{"formula": "one Re atom on free-standing graphene with a six-atom hole (one ring) whose 6 rim atoms are replaced by O", "xc": "r²SCAN+rVV10", "remark": "not checked against measurements", "cross-layer diffusion barrier starting at the landing site [eV]": 0.30}
{"formula": "single Zr atom on freestanding pristine monolayer 1H-MoS₂", "xc": "r²SCAN+rVV10", "remark": "not checked against measurements; a trap on the path costs more to leave", "cross-layer diffusion barrier starting at the landing site [eV]": 2.63}
{"formula": "one Ru atom on free-standing monolayer 1H-MoS2 with one S vacancy in the upper face, at 2% biaxial tension", "xc": "HSE06+rVV10 on r²SCAN+rVV10 geometries", "remark": "not checked against measurements; from below, a trap on the path costs more to leave; assumes that the spin changes freely", "penetration barrier from above, relative to the landing site [eV]": 3.20, "activation energy for passing through the sheet from below, starting from the landing site [eV]": 1.13}
{"formula": "single Ir atom on freestanding graphene containing a 21.8° tilt grain boundary composed of 5-7 rings", "xc": "HSE06+rVV10 on r²SCAN+rVV10 geometries", "remark": "not checked against measurements", "cross-layer diffusion barrier starting at the landing site [eV]": 4.46}
{"formula": "one Ru adatom on free-standing graphene with an isolated C vacancy at a biaxial tensile strain of 4%", "xc": "RPBE on r²SCAN+rVV10 geometries", "remark": "not checked against measurements; leaving the opening costs more", "cross-layer diffusion barrier starting at the landing site [eV]": 2.49}
{"formula": "single Ti atom on freestanding pristine monolayer 1H-WS₂", "xc": "rev-vdW-DF2 on r²SCAN+rVV10 geometries", "remark": "not checked against measurements; a trap on the path costs more to leave; assumes that the spin changes freely", "cross-layer diffusion barrier starting at the landing site [eV]": 2.82}
{"formula": "one vanadium atom on an unsupported 1H-WS₂ monolayer with a pair of sulfur vacancies stacked directly above one another in the two faces", "xc": "RPBE on r²SCAN+rVV10 geometries", "remark": "not checked against measurements", "cross-layer diffusion barrier starting at the landing site [eV]": 3.33}
{"formula": "one Ga atom on defect-free freestanding single-layer 1T-HfSe₂", "xc": "HSE06+rVV10 on r²SCAN+rVV10 geometries", "remark": "not checked against measurements; may not be converged", "cross-layer diffusion barrier starting at the landing site [eV]": 3.58}
{"formula": "one K atom on free-standing graphene with a six-atom hole (one ring) whose 6 rim atoms are replaced by O", "xc": "r²SCAN+rVV10", "remark": "not checked against measurements; the atom falls into the opening, which then holds it; leaving the opening costs more", "cross-layer diffusion barrier starting at the landing site [eV]": 0.00}
{"formula": "single Pb atom on suspended single-layer 1H-NbS₂ with one V_S in the top face", "xc": "RPBE on rev-vdW-DF2 geometries", "remark": "not checked against measurements", "penetration barrier from above, relative to the landing site [eV]": 5.10, "activation energy for passing through the sheet from below, starting from the landing site [eV]": 5.10}
{"formula": "Ti single atom on defective free-standing 1H-MoS₂ monolayer with a seven-atom vacancy (1 Mo + its 6 S neighbours)", "xc": "RPBE on r²SCAN+rVV10 geometries", "remark": "not checked against measurements; the top is a crossing of two electronic states; the empty opening is metastable; assumes that the spin changes freely; leaving the opening costs more", "cross-layer diffusion barrier starting at the landing site [eV]": 0.38}
{"formula": "single Fe atom on free-standing graphene with a V4 pore formed by removing a C atom together with its three nearest neighbours, 6 rim atoms each capped by one H", "xc": "HSE06+rVV10 on r²SCAN+rVV10 geometries", "remark": "not checked against measurements", "cross-layer diffusion barrier starting at the landing site [eV]": 1.56}